First-principles data

orthorhombic Ge2 Pd1 Si1 Sr1 (Fmm2)
functional: TPSS
average DOS within approximately ±0.4 eV of the Fermi level: 0.342 states/eV per atom

YLuZnIn (I-4m2)
functional: DFT (PBEsol)
average DOS within approximately ±0.4 eV of the Fermi level: 0.655 states/eV per atom
maximum zone-centre phonon frequency ω_max of the modelled cell: 185.1 cm^-1
mixing enthalpy with respect to Fm-3m Y2ZnIn and Fm-3m Lu2ZnIn: 2.592 meV/atom

hexagonal B4 Ca1 Nb1 (P6/mmm)
functional: AM05
average DOS within approximately ±0.4 eV of the Fermi level: 0.281 states/eV per atom

monoclinic Ag10 In1 Sn1 (C2/m), +1.5% biaxial strain in the (001) plane
functional: TM
remark: doubtful
average DOS within approximately ±0.4 eV of the Fermi level: 0.271 states/eV per atom

tetragonal Al1 Se2 Sn1 (I4/mcm)
functional: r2SCAN meta-GGA
average DOS within approximately ±0.4 eV of the Fermi level: 0.288 states/eV per atom
maximum zone-centre phonon frequency ω_max of the modelled cell: 412.2 cm^-1

HfTi3N2 (Imma)
functional: HSE06 hybrid DFT
average DOS within approximately ±0.4 eV of the Fermi level: 0.343 states/eV per atom

monoclinic Ag2 Ga3 Pd1 Sr3 Zn3 (Cm)
functional: vdW-DF2
average DOS within approximately ±0.4 eV of the Fermi level: 0.556 states/eV per atom

monoclinic ordered TiTa0.5Nb0.5Cu4 (C2/m), -1% biaxial strain in the (010) plane
functional: DFT (PBEsol)
average DOS within approximately ±0.4 eV of the Fermi level: 0.445 states/eV per atom
strain energy: 3.139 meV/atom
half-trace of the in-plane stress tensor (compression negative): -3.929 GPa

trigonal C3 Nb2 Si3 W4 (P3m1)
functional: DFT (PBEsol)
average DOS within approximately ±0.4 eV of the Fermi level: 0.479 states/eV per atom
arithmetic mean of the Voigt and Reuss shear moduli: 122.5 GPa
modulus of elasticity (Hill average): 319.4 GPa
c11: 372.1 GPa
c12: 202.7 GPa
c13: 216.1 GPa

orthorhombic Al1 Pd1 Rh1 Zn1 (Imm2)
functional: DFT (PBEsol)
average DOS within approximately ±0.4 eV of the Fermi level: 0.377 states/eV per atom

monoclinic ordered ZrSi0.75Ge1.25 (Cm)
functional: r2SCAN+SOC
average DOS within approximately ±0.4 eV of the Fermi level: 0.289 states/eV per atom
mixing enthalpy with respect to Cmcm ZrSi2 and Cmcm ZrGe2: 14.62 meV/atom

NiAs-type platinum monobismuthide
functional: BEEF-vdW
average DOS within approximately ±0.4 eV of the Fermi level: 0.505 states/eV per atom

triclinic ordered Ga2Al0.5In0.5NAs2 (P1)
functional: r2SCAN+rVV10
average DOS within approximately ±0.4 eV of the Fermi level: 0.036 states/eV per atom

cubic Au4 In7 Sn1 (P-43m)
functional: HSE06 hybrid DFT
remark: doubtful
average DOS within approximately ±0.4 eV of the Fermi level: 0.279 states/eV per atom

orthorhombic In1 Ni2 Sn5 Sr2 (Amm2)
functional: HSEsol
average DOS within approximately ±0.4 eV of the Fermi level: 0.288 states/eV per atom

Ag3AlB8 (P6/mmm)
functional: r2SCAN meta-GGA
average DOS within approximately ±0.4 eV of the Fermi level: 0.214 states/eV per atom

monoclinic Ge1 Ti1 (P2_1/m)
functional: HSE12s
average DOS within approximately ±0.4 eV of the Fermi level: 0.384 states/eV per atom

tetragonal ordered Ta0.5Nb0.5Ir2Al3 (I4/mmm)
functional: optPBE-vdW
average DOS within approximately ±0.4 eV of the Fermi level: 0.286 states/eV per atom

orthorhombic La1 Pd1 Rh1 Ti2 (Fmm2)
functional: DFT (PBEsol)
remark: doubtful: it relaxed to a cell whose proportions differ from the given one's by over 8%
average DOS within approximately ±0.4 eV of the Fermi level: 0.876 states/eV per atom
maximum zone-centre phonon frequency ω_max of the modelled cell: 309.7 cm^-1
mixing enthalpy with respect to I4/mmm LaTi2Rh2 and I4/mmm LaTi2Pd2: -14.68 meV/atom

tetragonal ordered In2.5Ga0.5S4 (I-4), at 2 GPa
functional: r2SCAN+SOC
average DOS within approximately ±0.4 eV of the Fermi level: 0.232 states/eV per atom

CuIn2Sn2 (Fmm2)
functional: DFT-LDA
average DOS within approximately ±0.4 eV of the Fermi level: 0.458 states/eV per atom

Mg4Sc4CoNi (Cmmm)
functional: DFT-LDA
average DOS within approximately ±0.4 eV of the Fermi level: 0.702 states/eV per atom
spin polarisation near the Fermi level: -2.34 %
maximum spin magnetic moment on a single atom: 0.356 Bohr magnetons

trigonal ordered Mg0.5Zn0.5Te (P-31m)
functional: WC
average DOS within approximately ±0.4 eV of the Fermi level: 0.277 states/eV per atom

TaVCu6Zn4 (I4/mmm), at 20 GPa
functional: DFT (PBEsol)
average DOS within approximately ±0.4 eV of the Fermi level: 0.442 states/eV per atom